First-principles data

* Na₂HfVO₄ (#123): LDA magnetization M 0.23 μB per atom
* Ti2VSnSe8 (P-3m1), -1.2% biaxial strain in the (0001) plane: LDA magnetization M 0.08 μB per atom
* CaCeFe2O6 (R32): PBE magnetization M 0.54 μB per atom
* antiperovskite Fe₃PdN: revPBE magnetization M 1.68 μB per atom
* Heusler TiCo₂Mn (#225): LDA magnetization M 1.22 μB per atom
* LaFeO₂S (#123): RPBE magnetization M 0.66 μB per atom
* FeB-type manganese monoboride (#62), at p = 1.5 GPa: LDA magnetization M 0.93 μB per atom [observed: MnB (Pnma) at ambient pressure: saturation moment per atom = 0.96 μB]
* Ba₃Cr₈Bi₄ (#186): PBE magnetization M 0.60 μB per atom